{"formula": "pristine Cu(111)", "case": "surface Cu atom (bonded to 9 Cu, and to Cl of the adsorbate; level with the adsorbate-free surface's top heavy atom; one of 6 alike) beside the adsorbed product of the step MoO2Cl* → MoO2* + Cl* (earlier: MoO2Cl2 dissociates at its bond to Cl), θ = 1.14 nm⁻²", "xc": "r²SCAN on r²SCAN+rVV10 geometries", "remark": "the product may have lower forms", "Bader charge of Cu (ground state) [e]": 0.16, "Bader charge of Cu (with the core hole, counting its charge) [e]": 0.66, "range of the initial-state Cu 2p3/2 shifts over the like atoms (highest less lowest) [eV]": 0.15}
{"formula": "Cu2O", "sg": "Pn-3m", "case": "Zn on Cu's site, charge +1, atom: Cu with 2 O at 1.83 Å, 2.9 Å from the defect", "xc": "r2SCAN", "Bader charge of Cu (ground state) [e]": 0.55, "change in the Bader charge of Cu (from the perfect crystal) [e]": 0.00}
{"formula": "interstitial Cu in amorphous Al2SiO5", "case": "defect charge 0, ensemble average over cells", "xc": "r2SCAN", "remark": "a learned potential made the glass; charge or spin leaves the guest in some cells", "Bader charge of Cu (at the transition state of migration) [e]": 0.56, "net spin moment (at the transition state of migration) [μB]": 1, "distance from Cu to its nearest atom (at the transition state of migration) [Å]": 1.92, "strain energy of the glass (at the transition state of migration) [eV]": 0.66}
{"formula": "interstitial Cu in amorphous La2Si2O7", "case": "charge state q = +2, lowest-energy site per supercell, averaged over supercells", "xc": "r2SCAN", "remark": "a learned potential made the glass", "Bader charge of Cu [e]": 1.15, "net spin moment [μB]": 1}
{"formula": "an extra Cu atom in amorphous SiO2", "case": "charge 0, mean over cells", "xc": "r2SCAN", "remark": "a learned potential made the glass", "Bader charge of Cu (at the transition state of migration) [e]": 0.21, "net spin moment (at the transition state of migration) [μB]": 1, "distance from Cu to its nearest atom (at the transition state of migration) [Å]": 2.17, "strain energy of the glass (at the transition state of migration) [eV]": 0.57}
{"formula": "single Cu adatom on free-standing pristine monolayer h-BN under 2% biaxial tensile strain", "case": "where the atom settles on the sheet", "xc": "r²SCAN+rVV10", "Bader charge of Cu [e]": 0.01, "Hirshfeld moment of Cu [μB]": 0.82, "net spin moment [μB]": 1, "shortest Cu-N distance [Å]": 2.08}
{"formula": "interstitial Cu in amorphous Ta2O5", "case": "charge state q = +2, lowest-energy site per supercell, averaged over supercells", "xc": "r2SCAN", "remark": "a learned potential made the glass", "Bader charge of Cu [e]": 1.23, "net spin moment [μB]": 1}
{"formula": "molybdenum nitride (MoN)", "sg": "Pnma, #62", "case": "Cu replacing Mo (CuMo)", "xc": "r2SCAN", "Bader charge of Cu [e]": 0.73, "magnetic moment of Cu [μB]": 0.0, "relaxation volume [Å³]": -1.2, "shortest Cu-N distance [Å]": 2.20, "shortest Cu-Mo distance [Å]": 2.74}
{"formula": "Ni-Al compound NiAl", "sg": "Pm-3m, #221", "case": "vacancy-mediated migration of Cu, substituting for Al, as a complex with a vacant Al site", "xc": "r2SCAN", "Bader charge of Cu (in the lowest state) [e]": -0.21, "magnetic moment of Cu (in the lowest state) [μB]": 0.0, "relaxation volume (in the lowest state) [Å³]": -8.7, "shortest Cu-Ni distance (in the lowest state) [Å]": 2.51, "shortest Cu-Al distance (in the lowest state) [Å]": 2.69}
{"formula": "interstitial Cu in amorphous TeO2", "case": "defect charge +1, ensemble average over cells", "xc": "r2SCAN", "remark": "a learned potential made the glass", "Bader charge of Cu (at the transition state of migration) [e]": 0.78, "net spin moment (at the transition state of migration) [μB]": 0, "distance from Cu to its nearest atom (at the transition state of migration) [Å]": 1.98, "strain energy of the glass (at the transition state of migration) [eV]": 1.29}
{"formula": "interstitial Cu in amorphous Hf2Si2O5N2", "case": "charge state q = +2, lowest-energy site per supercell, averaged over supercells", "xc": "r2SCAN", "remark": "a learned potential made the glass", "Bader charge of Cu [e]": 1.07, "net spin moment [μB]": 1}
{"formula": "indium antimonide (InSb)", "sg": "F-43m, #216", "case": "Cu in an interstitial site at the intrinsic (111) stacking fault, q = +1", "xc": "r²SCAN (VASP)", "remark": "a relaxation didn't converge", "Bader charge of Cu (on the lowest site in the fault) [e]": 0.1, "shortest Cu-Sb distance (on the lowest site in the fault) [Å]": 2.677, "Bader charge of Cu (far from the fault) [e]": 0.1, "shortest Cu-Sb distance (far from the fault) [Å]": 2.688}